First-principles data

[HSE06 on r²SCAN geometries] a-InGaZnO4 (low density, 5.53 g/cc), Ga atom (bonded to 4 O; 3.72 Å from the defect) at interstitial H (charge -1; as H on metal; nearest metals Zn at 1.8 Å, In at 1.9 Å, Ga at 2.6 Å, Zn at 2.7 Å and Ga at 3.4 Å) (remark: such values missed their lab check; a learned potential made the glass; usually not the lowest form at this charge): quadrupole coupling C_Q of ⁷¹Ga = 15.2 MHz
[DFT (r2SCAN)] amorphous form of Ga2O3, Ga atom (bonded to 5 O; 3.71 Å from the defect) at an O vacancy holding one H (charge -1; as H on metal; the missing O was bonded to 4 Ga; nearest metals Ga at 1.2 Å, Ga at 1.5 Å, Ga at 3.2 Å, Ga at 3.4 Å and Ga at 3.4 Å) (remark: such values missed their lab check; a learned potential made the glass; metals trap two of the electrons, and in HSE06 such forms are almost never as stable as charge +1): quadrupole coupling C_Q of ⁷¹Ga = 7.1 MHz, field-gradient asymmetry η = 0.56